First-principles data

unsupported (100) nanosheet of 8 cation layers taken from cubic rock-salt AlN (Fm-3m), clean slab by r2SCAN on r2SCAN+rVV10 geometries (remark: not checked against measurements) => surface energy σ (mean of both faces) 1.54 J m-2, total energy minus that of bulk wurtzite (B4, P63mc) 526.1 meV per cation, energy of the crystal that it was cut from relative to the bulk wurtzite (P63mc) phase 331.0 meV per cation, abs. face-to-face vacuum-level offset 0.00 eV